First-principles data

1. AlGeTe<sub>3</sub> (space group P-31m, No. 162): an independent-particle absorption spectrum (r2SCAN, shifted to HSE06's gap) calculated absorption onset relative to the band gap 0.31 eV, birefringence at a wavelength of 589 nm 0.921, optical constant n at 589 nm 4.20